Computed values

| formula | symmetry | method | remark | volume per atom [Å³ per atom] |
|---|---|---|---|---|
| BaO2Ru2S4 | C2, monoclinic | MACE-MPA-0 (machine-learned potential) | doubtful: it relaxed to a cell whose proportions differ from the given one's by over 8% | 20.7 |